{"compound": "HfZrS2Se2", "space_group": "P2/m", "system": "neutral Hf interstitial, 24-atom cell, from the pure elements", "method": "LDA", "remark": "doubtful: it includes the strain energy of another functional's geometry", "formation energy [eV]": -2.02}
{"compound": "W3MoS4Se2Te2", "space_group": "No. 156", "system": "neutral vacant Mo site, 48-atom cell, from the pure elements", "method": "PBEsol", "remark": "doubtful: it includes the strain energy of another functional's geometry", "formation energy [eV]": 6.26}
{"compound": "La2Pd3ZnGe4", "space_group": "P-4m2", "system": "neutral Zn interstitial, 30-atom cell, from the pure elements", "method": "PET-MAD-S 1.6 (machine-learned potential)", "formation energy [eV]": 1.82}
{"compound": "Pd2Ni2GeSi", "space_group": "P4mm", "system": "neutral Pd vacancy (next to 4 Ge, 4 Ni, 4 Pd and 1 Si), 24-atom cell, from the pure elements", "method": "HSE06", "remark": "doubtful: it includes the strain energy of another functional's geometry", "formation energy [eV]": 2.22}
{"compound": "Y3Ru2Al9", "space_group": "No. 71", "system": "neutral vacant Al site (8-fold site), 28-atom cell, from the pure elements", "method": "BLYP", "remark": "doubtful: it includes the strain energy of another functional's geometry", "formation energy [eV]": 1.49}
{"compound": "AgIn2Ga9", "space_group": "P4/mmm", "system": "neutral Ga vacancy (site 2 of 4), 24-atom cell, from the pure elements", "method": "r²SCAN+D3(BJ)-ATM", "formation energy [eV]": -0.15}
{"compound": "Pt4S5Te3", "space_group": "No. 6", "system": "neutral S interstitial, 24-atom cell, from the pure elements", "method": "r²SCAN+rVV10", "formation energy [eV]": 1.02}
{"compound": "TiZrCN", "space_group": "No. 160", "system": "neutral vacant C site, 28-atom cell, from the pure elements", "method": "PBEsol", "formation energy [eV]": 1.05}
{"compound": "Pb4Cd3SnSe8", "space_group": "No. 6", "system": "neutral vacant Cd site (site 3 of 3), 32-atom cell, from the pure elements", "method": "r2SCAN", "formation energy [eV]": 1.33}
{"compound": "GeSi11", "space_group": "P31m", "system": "neutral Ge-on-Si antisite (site 2 of 5), 36-atom cell, Ge-rich", "method": "PET-OMAD-S (machine-learned potential)", "formation energy [eV]": 0.05}
{"compound": "WSeS", "space_group": "No. 187", "system": "neutral vacant W site (next to 6 Se), 24-atom cell, from the pure elements", "method": "rev-vdW-DF2", "remark": "doubtful", "formation energy [eV]": 4.56}
{"compound": "GaAl6P3As4", "space_group": "No. 44", "system": "neutral antisite Ga on the As sublattice (site 4 of 4), 28-atom cell, from the pure elements", "method": "r2SCAN", "formation energy [eV]": 3.28}
{"compound": "Cd3Zn3S4Te2", "space_group": "No. 8", "system": "neutral vacant Zn site (site 1 of 3), 36-atom cell, from the pure elements", "method": "HSE06", "formation energy [eV]": 2.23}
{"compound": "Ge6SSe4Te", "space_group": "No. 1", "system": "neutral Cu in an interstitial position, 24-atom cell, from the pure elements", "method": "rMS-RPBEl", "remark": "doubtful: it includes the strain energy of another functional's geometry", "formation energy [eV]": 1.46}
{"compound": "RuGa2Al6", "space_group": "No. 157", "system": "neutral antisite Ga on the Al sublattice (13-fold site), 27-atom cell, from the pure elements", "method": "PBEsol", "formation energy [eV]": 0.08}
{"compound": "MgGa12", "space_group": "Im-3", "system": "neutral Ga-on-Mg antisite, 52-atom cell, Mg-rich", "method": "HSE06", "remark": "doubtful: it includes the strain energy of another functional's geometry", "formation energy [eV]": 0.56}
{"compound": "CaZnSbH", "space_group": "No. 156", "system": "neutral vacant Sb site, 36-atom cell, from the pure elements", "method": "HSE06", "remark": "doubtful: it includes the strain energy of another functional's geometry", "formation energy [eV]": 2.50}
{"compound": "Mg2Zn4S5Te", "space_group": "No. 143", "system": "neutral vacant Zn site (next to 3 S and 1 Te), 36-atom cell, from the pure elements", "method": "PBEsol", "formation energy [eV]": 3.67}
{"compound": "Sc3RuGa3Ge2", "space_group": "No. 157", "system": "neutral antisite Ga on the Ge sublattice, 54-atom cell, from the pure elements", "method": "HSE06", "remark": "doubtful: it includes the strain energy of another functional's geometry", "formation energy [eV]": 0.29}
{"compound": "Ta2NbNi3Al6", "space_group": "No. 8", "system": "neutral vacant Ta site (next to 7 Al, 5 Ni and 2 Ta), 36-atom cell, from the pure elements", "method": "PBEsol", "formation energy [eV]": 1.64}
{"compound": "Ta2NbMo3", "space_group": "P4/mmm", "system": "neutral Mo-on-Nb antisite, 24-atom cell, from the pure elements", "method": "N12", "formation energy [eV]": 0.01}
{"compound": "CaRuPd2Ga4", "space_group": "No. 166", "system": "neutral antisite Ga on the Pd sublattice, 32-atom cell, from the pure elements", "method": "PBEsol", "formation energy [eV]": 0.95}
{"compound": "La6PtSe3S2", "space_group": "P-1", "system": "neutral La vacancy (next to 2 Pt, 1 S and 3 Se), 36-atom cell, from the pure elements", "method": "r²SCAN+D3(BJ)-ATM", "remark": "doubtful: it includes the strain energy of another functional's geometry", "formation energy [eV]": 3.37}
{"compound": "Ge11Si5", "space_group": "Cm", "system": "neutral Ge vacancy (site 8 of 11), 48-atom cell, Ge-rich", "method": "SOGGA11", "remark": "doubtful: it includes the strain energy of another functional's geometry", "formation energy [eV]": 2.10}
{"compound": "Mg2PtGaO6", "space_group": "No. 146", "system": "neutral vacant O site (site 1 of 2), 40-atom cell, from the pure elements", "method": "r2SCAN", "formation energy [eV]": 2.31}
{"compound": "Mg4Au3Ga", "space_group": "No. 123", "system": "neutral vacant Mg site (8-fold site), 32-atom cell, from the pure elements", "method": "PET-OMat-S (machine-learned potential)", "formation energy [eV]": 1.70}
{"compound": "Sc5In3N8", "space_group": "No. 65", "system": "neutral F in an interstitial position, 32-atom cell, from the pure elements", "method": "PBEsol", "formation energy [eV]": 1.40}
{"compound": "YCu11Zn", "space_group": "P-1", "system": "neutral Cu vacancy (next to 10 Cu), 26-atom cell, from the pure elements", "method": "HSE06", "remark": "doubtful: it includes the strain energy of another functional's geometry", "formation energy [eV]": 0.85}
{"compound": "La2PbI2", "space_group": "No. 166", "system": "neutral vacant La site, 35-atom cell, from the pure elements", "method": "r²SCAN+D3(BJ)", "formation energy [eV]": 4.44}
{"compound": "Na2LiIrCl6", "space_group": "R3", "system": "neutral Na interstitial, 40-atom cell, from the pure elements", "method": "PBEsol", "formation energy [eV]": -0.61}
{"compound": "SrRhIrGe2", "space_group": "No. 119", "system": "neutral vacant Rh site, 25-atom cell, from the pure elements", "method": "rev-vdW-DF2", "remark": "doubtful: it includes the strain energy of another functional's geometry", "formation energy [eV]": 1.17}
{"compound": "SrMgAgZn", "space_group": "R3m", "system": "neutral Mg-on-Ag antisite, 32-atom cell, from the pure elements", "method": "WC", "remark": "doubtful: it includes the strain energy of another functional's geometry", "formation energy [eV]": 0.60}